First-principles data

AlGe (Pbca), (101) surface by r²SCAN → surface energy per unit area 0.76 J/m²